Simulation summary

r²SCAN+rVV10 predicts that orthorhombic Nb2B3(010) on top of hexagonal AlN(11-20), lattice match 2 has a shortest distance across of 2.24 Å and an interface dipole of 0.383 eV.
r²SCAN predicts that Sc3InO (P6_3/mmc) has a largest atomic moment of 0.24 μB, a magnetisation of 0.20 T, a size of the spin polarisation at Fermi level of 26 % and a lead of parallel spins over the best other order of 12 meV per magnetic atom.
r²SCAN+rVV10 gives tetragonal Sn(110) on top of cubic MgO(100), lattice match 2 a shortest distance across of 3.19 Å and an interface dipole of 0.715 eV.
r²SCAN+rVV10 predicts that cubic NaF(100) on top of SiC(110) (F-43m) has a work of separation of 0.730 J/m², a shortest distance across of 1.70 Å and an interface dipole of -2.29 eV.